{"formula": "L10 NiZn", "sg": "P4/mmm", "case": "(110) surface, 9.6 Å film", "xc": "GGA-PBE", "workfunction [eV]": 4.44}
{"formula": "1T-tantalum disulphide", "sg": "P-3m1, no. 164", "case": "P_S center, 1 in 18", "xc": "PBE+D3(BJ)", "energy of substitution [eV]": 1.43}